Sc₅PBi₄ [Immm] by PET-OMat-S (machine-learned potential) -> volume 25.6 Å³/atom